crystal  space group  case  theory  remark  formation energy per atom [eV atom⁻¹]
intermetallic Ni$_4$CuAl$_3$  P4/mmm, #123  -  r2SCAN meta-GGA  -  -0.51
yttrium lutetium hydride (YLuH$_4$)  P4/mmm, #123  superlattice period 1 + 1  WC  -  -0.76
MgB2Se2S2  Cm  -  r2SCAN+D3(BJ)-ATM  doubtful: it includes the strain energy of another functional's geometry  -0.62
strontium calcium oxide (SrCaO$_2$)  I4$_1$/amd, #141  -  r2SCAN meta-GGA  -  -3.07
intermetallic YPdAl$_2$  Cmcm, #63  -  r2SCAN+SOC  -  -0.85
Mo$_3$S$_5$Te  Cm, #8  -  DFT-LDA  doubtful: it includes the strain energy of another functional's geometry  -0.99
Ca$_4$Au$_2$SbP  P2/m, #10  -  DFT-LDA  doubtful: it includes the strain energy of another functional's geometry  -0.96
ZnAlBSe4  I-4  -  HSE06 hybrid DFT  -  -0.66
Mg$_2$Hg$_3$STe$_4$  R3m, #160  -  MACE-MPA-0 (machine-learned potential)  -  -0.44
intermetallic Ca$_2$ZnAl  Cmcm, #63  -  DFT (PBEsol)  -  -0.24
HfZrCN  Pmm2  -  DFT (PBEsol)  -  -1.33
NbPd2  Immm  -  DFT (PBEsol)  -  -0.46